crystal & symmetry & system & theory & remark & result & observed \\
\hline
trigonal Sn$_3$Pt$_2$S$_8$Se$_2$ & P3m1 & - & r2SCAN+rVV10+SOC & - & hole effective mass (harmonic mean over directions) 1.781 m0 & - \\
rhombohedral BaCaBiSbO$_6$ & R3 & - & HSE06 hybrid DFT & - & computed bandgap 3.28 eV & - \\
rhombohedral Y$_2$Pt$_3$Si & R$\bar{3}$m & on the lattice of Y2Rh3Si & DFT (PBEsol) & - & electron-phonon resistivity at 300 K 21.7 μΩ-cm & - \\
ReB2-type RuB2 & P63/mmc & - & PET-OMAD-S (machine-learned potential) & - & frequency of the lowest Γ-point optical mode (negative values denote imaginary frequencies) 182.9 cm^-1 & - \\
zincblende AlN & - & - & evGW0@r2SCAN & - & computed bandgap 4.91 eV & band gap = 5.34 eV (zincblende) \\
cubic ScCo$_2$Hf & Fm$\bar{3}$m & - & DFT (PBEsol) & - & frequency of the lowest Γ-point optical mode (negative values denote imaginary frequencies) 165.5 cm^-1 & - \\
tetragonal Ti$_2$TaIr & P4$_2$/mmc & - & DFT (PBEsol) & - & incompressibility 209 GPa & - \\
trigonal SnCSi & P3m1 & - & HSE06 hybrid DFT & doubtful: the cell is unstable against strain in DFT & elastic stiffness c11 175.6 GPa; elastic stiffness c12 68.03 GPa; elastic stiffness c13 8.02 GPa; elastic stiffness c33 49.40 GPa; elastic stiffness c44 -21.38 GPa & - \\
monoclinic CaMgHfZrN$_4$ & P2/m & - & DFT (PBEsol) & - & longitudinal sound velocity v$_l$ (polycrystalline) 7.306 km s⁻¹; polycrystalline transverse sound velocity 4.430 km s⁻¹; Debye temperature from elastic constants 634.0 K & - \\
Ti2IrAl2 & P-1 & - & DFT-LDA & - & computed bandgap 0.00 eV & - \\
rhombohedral Pb$_3$Cd$_2$S$_5$ & R$\bar{3}$m & - & PET-OMAD-S (machine-learned potential) & - & elastic stiffness c44 31.82 GPa; Hill-averaged Poisson ratio 0.333; longitudinal sound velocity v$_l$ (polycrystalline) 3.657 km s⁻¹; polycrystalline transverse sound velocity 1.829 km s⁻¹; Debye temperature from elastic constants 214.4 K & - \\
trigonal Mo$_2$CrS$_2$Se$_4$ & P3m1 & - & optB88-vdW & not the ground state; doubtful & atomic volume 20.0 Å3/atom & - \\
rhombohedral Sb$_2$Se$_2$Te & R3m & - & LC-ωPBE & - & computed bandgap 4.47 eV & - \\
monoclinic Cd$_3$HgSTe$_3$ & Pm & - & r2SCAN meta-GGA & - & enthalpy of formation -0.49 eV/atom & - \\
tetragonal ZrTa$_3$Nb$_4$ & P4/mmm & - & HISS & - & computed bandgap 0.00 eV & - \\
MnAl & Pm-3m & - & DFT (PBEsol) & - & atomic volume 12.4 Å3/atom & - \\
rhombohedral Sr$_3$Sc$_4$O$_9$ & R$\bar{3}$m & - & r2SCAN meta-GGA & - & atomic volume 13.8 Å3/atom & - \\
Cu3AsS4 & P-43m & +1.6% biaxial strain in the (001) plane & PET-OMAD-S (machine-learned potential) & without LO-TO splitting & highest phonon wavenumber at q = 0 (without LO–TO splitting) 318 cm^-1 & - \\
Tl2CdSnTe4 & I-42m & - & r2SCAN meta-GGA & - & crystallographic density D$_x$ 5.615 g/cc; ⟨d$_{NN}$⟩ 2.930 Å; cell parameter a 6.394 Å; unit-cell edge length c 16.64 Å; average distance from the Tl site to its 4 nearest neighbors 3.353 Å & - \\
Cs2AgTlCl5F & I4mm & - & SevenNet-l3i5+D3(BJ) (machine-learned potential) & - & highest zone-center phonon frequency of the computed cell 286.9 cm^-1 & - \\
cubic Sr$_2$AlNbO$_6$ & Fm$\bar{3}$m & +1% biaxial strain in the (001) plane & HSE06 hybrid DFT & - & computed bandgap 4.54 eV & - \\
monoclinic TiSn$_2$Se$_6$ & C2/m & on the lattice of ZrSn2Se6 & r2SCAN+rVV10 & - & ⟨d$_{NN}$⟩ 2.653 Å; average distance from the Ti site to its 6 nearest neighbors 2.613 Å & - \\
triclinic SnGe$_7$Si$_4$ & P1 & +0.8% biaxial strain in the (001) plane & HISS+SOC & - & computed bandgap 1.02 eV & - \\
tetragonal AgAuCuPSe$_4$ & I$\bar{4}$ & - & HSE06 hybrid DFT & - & enthalpy of formation -0.15 eV/atom & - \\